First-principles data

crystal  space group  method  Fröhlich α (electron or hole, whichever is larger) with r2SCAN phonons
LiNbO2  P63/mmc  r2SCAN's bands and phonons, by Fröhlich's formula  1.4